First-principles data

Within MACE-MPA-0 (machine-learned potential), YCoZnAl2 (I4mm) (remark: doubtful: it relaxed to a cell whose proportions differ from the given one's by over 8%) is found to have a bulk modulus B of 87 GPa. Cd2SnSiAs4 (I-4) was studied in HSE06, where its calculated direct gap Eg,dir equals 0.829 eV and its hole effective mass (harmonic mean over directions) equals 0.140 m0.